[harmonic transition-state theory on r2SCAN+rVV10//rev-vdW-DF2] surface reaction of acac ligands with adsorbed CH3OH to adsorbed Hacac and CH3O on Rh(100), Hacac: acetylacetone (enol), acac: acetylacetonate (remark: the same calculation in rev-vdW-DF2 missed its lab check on barriers; close to its periodic image, so may depend on the cell's size): log10 of the reverse reaction rate per site in s⁻¹ at unit coverages and 300 °C = 9.1
[harmonic transition-state theory on optB88-vdW//rev-vdW-DF2] Al(CH3)3Cl(ads) → Al(CH3)3(ads) + Cl(ads) on the Ru(0001) surface (remark: the same calculation in rev-vdW-DF2 missed its lab check on barriers; only an estimate, as no saddle converged): log10 of the reverse reaction rate per site in s⁻¹ at unit coverages and 300 °C = 12.5
[harmonic transition-state theory on optB88-vdW//rev-vdW-DF2] N2O* dissociation to NO* + N* on O/Mo(110) with 10.7 O atoms/nm², supercell area of 1.12 nm² (remark: the same calculation in rev-vdW-DF2 missed its lab check on clean surfaces' barriers; the layer rearranges into a higher form than its reference, and a lower one may exist; the layer has a lower arrangement that the search missed; the barrier may be far too high, as the path may not begin at the reactant's lowest pose; the barrier may be far too high, as the top wasn't joined to the reactant; no saddle, as the path falls straight to the products): log10 of the reverse reaction rate per site in s⁻¹ at unit coverages and 300 °C = -12.0
[harmonic transition-state theory on r2SCAN+rVV10//rev-vdW-DF2] Si2H6* dissociation to 2 SiH3* on the Si-terminated (112) surface of tetragonal WSi2 with 18.5 W adatoms per nm², supercell area of 1.24 nm² (remark: the same calculation in rev-vdW-DF2 missed its lab check on clean surfaces' barriers; an adsorbed state may be short-lived; the layer is metastable; only an estimate, as no saddle converged; may be too fast, as any rise to the separated fragments isn't counted; a reactant or product has no intact minimum): log10 of the reverse reaction rate per site in s⁻¹ at unit coverages and 300 °C = -4.1